Task: estimate the HISS result for F on O's site in amorphous In-Ga-Zn oxide (In:Ga:Zn = 1:1:4) (at an O site originally bonded to Zn at 1.91 Å, Zn at 1.95 Å, Zn at 1.96 Å, In at 2.18 Å) (remark: a learned potential made the glass; not checked against measurements; one site in one model).
Answer: O vacancy filling energy relative to ½F₂ (q = 0 empty, q = +1 filled, EF at the CBM, negative if exothermic) -4.59 eV and O vacancy filling energy relative to ½F₂ (q = +2 empty, q = +1 filled, EF at the CBM, negative if exothermic) -5.48 eV

Q: What does r2SCAN give for chlorine incorporated in place of oxygen in an amorphous InGaZnO₄ network quenched at 270 kelvin per picosecond (O site, original bond lengths 1.84 Å (Ga), 2.05 Å (Zn), 2.14 Å (In), 2.18 Å (Zn)) (remark: a learned potential made the glass; not checked against measurements; one site in one model)?
A: The O vacancy filling energy relative to ½Cl₂ (q = 0 empty, q = +1 filled, EF at the CBM, negative if exothermic) is -1.84 eV and the O vacancy filling energy relative to ½Cl₂ (q = +2 empty, q = +1 filled, EF at the CBM, negative if exothermic) is -2.56 eV.